First-principles data

In5Ga2P3As4 [Cm], neutral In vacancy (site 3 of 5), 42-atom cell
functional: DFT (r2SCAN)
mean outward shift of the defect site's first shell of neighbours: -0.234 Å
largest shift of a host atom: 0.403 Å

hexagonal Fe6Ge2P [No. 189], neutral Fe vacancy (V_Fe) (13-fold site), 27-atom cell
functional: DFT-PBEsol
mean outward shift of the defect site's first shell of neighbours: -0.016 Å
largest shift of a host atom: 0.127 Å

In3Ga5As8 [Fmm2], neutral Ga-on-In antisite (site 2 of 2), 32-atom cell
functional: DFT (r2SCAN)
mean outward shift of the defect site's first shell of neighbours: -0.127 Å
largest shift of a host atom: 0.137 Å

cubic CaLaInSn [No. 216], neutral Ca-on-Sn antisite defect (Ca_Sn), 32-atom cell
functional: DFT (r2SCAN)
mean outward shift of the defect site's first shell of neighbours: 0.185 Å
largest shift of a host atom: 0.252 Å

rhombohedral YScAsSe [No. 160], neutral As vacancy (V_As), 28-atom cell
functional: DFT (r2SCAN)
mean outward shift of the defect site's first shell of neighbours: 0.011 Å
largest shift of a host atom: 0.050 Å

Cu4In3AlO8 [P-3m1], neutral In vacancy (site 2 of 2), 48-atom cell
functional: DFT (r2SCAN)
mean outward shift of the defect site's first shell of neighbours: 0.235 Å
largest shift of a host atom: 0.237 Å

hexagonal CaRu6P4 [No. 187], neutral Ru vacancy (V_Ru) (4-fold site), 33-atom cell
functional: DFT (r2SCAN)
mean outward shift of the defect site's first shell of neighbours: 0.068 Å
largest shift of a host atom: 0.152 Å

triclinic Sc5SbTe5 [No. 2], neutral Te-on-Sc antisite defect (Te_Sc) (site 2 of 3), 33-atom cell
functional: DFT (r2SCAN)
mean outward shift of the defect site's first shell of neighbours: 0.355 Å
largest shift of a host atom: 1.505 Å

cubic Pd3S4 [No. 227], neutral S-on-Pd antisite defect (S_Pd) (6-fold site), 56-atom cell
functional: DFT (r2SCAN)
mean outward shift of the defect site's first shell of neighbours: 0.014 Å
largest shift of a host atom: 0.059 Å

tetragonal Zr2Sn [No. 139], neutral Sn vacancy (V_Sn), 27-atom cell
functional: DFT (r2SCAN)
mean outward shift of the defect site's first shell of neighbours: -0.016 Å
largest shift of a host atom: 0.213 Å

cubic Hf3ZrC4 [No. 221], neutral C vacancy (V_C) (next to 6 Hf), 64-atom cell
functional: DFT (r2SCAN)
mean outward shift of the defect site's first shell of neighbours: 0.091 Å
largest shift of a host atom: 0.091 Å

tetragonal Ti2Al5 [No. 139], neutral Ti vacancy (V_Ti), 35-atom cell
functional: DFT (r2SCAN)
mean outward shift of the defect site's first shell of neighbours: -0.023 Å
largest shift of a host atom: 0.097 Å

tetragonal FeAlGe [No. 107], neutral Al-on-Ge antisite defect (Al_Ge), 27-atom cell
functional: DFT (r2SCAN)
mean outward shift of the defect site's first shell of neighbours: 0.012 Å
largest shift of a host atom: 0.053 Å

MgBeZnTe3 [P3m1], neutral Be-on-Zn antisite, 24-atom cell
functional: hybrid DFT (HSE06)
mean outward shift of the defect site's first shell of neighbours: -0.149 Å
largest shift of a host atom: 0.151 Å

tetragonal Pt2CuIn [No. 139], neutral Cu vacancy (V_Cu), 32-atom cell
functional: DFT (r2SCAN)
mean outward shift of the defect site's first shell of neighbours: -0.015 Å
largest shift of a host atom: 0.115 Å

TiPd4Al3 [R-3m], neutral Al-on-Ti antisite, 32-atom cell
functional: DFT (r2SCAN)
mean outward shift of the defect site's first shell of neighbours: -0.005 Å
largest shift of a host atom: 0.044 Å

tetragonal TiAu [No. 123], neutral Au-on-Ti antisite defect (Au_Ti), 32-atom cell
functional: DFT (r2SCAN)
mean outward shift of the defect site's first shell of neighbours: 0.034 Å
largest shift of a host atom: 0.067 Å

CaCo5Zn7 [C2], neutral Co vacancy (next to 3 Co and 7 Zn), 26-atom cell
functional: DFT (r2SCAN)
mean outward shift of the defect site's first shell of neighbours: -0.001 Å
largest shift of a host atom: 0.089 Å

rhombohedral Ti3Cr2C2N3 [No. 166], neutral N vacancy (V_N) (next to 3 Cr and 3 Ti), 40-atom cell
functional: DFT (r2SCAN)
mean outward shift of the defect site's first shell of neighbours: 0.049 Å
largest shift of a host atom: 0.070 Å

orthorhombic MnFePtNi [No. 44], neutral Pt vacancy (V_Pt), 32-atom cell
functional: DFT-PBEsol
mean outward shift of the defect site's first shell of neighbours: -0.069 Å
largest shift of a host atom: 0.120 Å

tetragonal Sr3ScIn12 [No. 123], neutral In-on-Sr antisite defect (In_Sr) (site 1 of 2), 32-atom cell
functional: DFT (r2SCAN)
mean outward shift of the defect site's first shell of neighbours: -0.060 Å
largest shift of a host atom: 0.126 Å

HfVF6 [Fm-3m], neutral F vacancy, 32-atom cell
functional: hybrid DFT (HSE06)
mean outward shift of the defect site's first shell of neighbours: -0.080 Å
largest shift of a host atom: 0.173 Å

monoclinic Li4Sr3Ge2N6 [No. 12], neutral N vacancy (V_N) (4-fold site), 45-atom cell
functional: DFT (r2SCAN)
mean outward shift of the defect site's first shell of neighbours: 0.100 Å
largest shift of a host atom: 0.274 Å

monoclinic HfSnPtSe6 [No. 8], neutral Se vacancy (V_Se) (next to 1 Hf and 2 Sn), 27-atom cell
functional: r2SCAN+D3(BJ)
mean outward shift of the defect site's first shell of neighbours: 0.002 Å
largest shift of a host atom: 0.610 Å